DFT-PBE gives rhombohedral Ti$_{2}$CO (space group R$\bar{3}$m) a density of states within about 0.4 eV of the Fermi level of 0.395 states/eV per atom. PBEsol+D3 predicts that γ-lithium aluminum oxide (0 0 1) (6.3 Å film) (remark: doubtful: it includes the strain energy of another functional's geometry) has a surface energy of 1.85 J/m2. DFT-PBE predicts that cubic AlGa$_{3}$P$_{4}$ (aluminum gallium phosphide) (space group P$\bar{4}$3m) has a highest zone-centre vibration of the computed cell of 417.4 cm⁻¹ and an energy of mixing from AlP and GaP in the F-43m structure of 2.359 meV/atom. DFT-PBEsol predicts that the (11$\bar{2}$0) facet of rhombohedral InGaTe$_{2}$ (indium gallium telluride) (space group R$\bar{3}$m) (4.2 Å film) has an electron affinity of 4.76 eV. DFT-r2SCAN gives the (001) surface of Ti2VN3 (space group I4/mmm) (12.5 Å film) a mean distance to the nearest neighbour of 2.038 Å, a distance between the film's outermost nuclei of 10.64 Å and a shortest distance between two atoms of 1.942 Å. rigid-ion Morse (force field) predicts that tetragonal SnZr$_{2}$GeO$_{8}$ (space group I$\bar{4}$2m) has a highest zone-centre vibration of the computed cell of 884.0 cm⁻¹. DFT (LDA) gives a (11-20) film of PdAu (about 8 Å thick, with Zn for the outermost Au) a density of states within about 0.2 eV of the Fermi level of 0.565 states/eV per atom. DFT-PBEsol predicts that the (1 0 0) facet of tetragonal WMoB$_{2}$ (tungsten molybdenum boride) (space group I$\bar{4}$m2) (4.7 Å film) has a work function of 4.50 eV.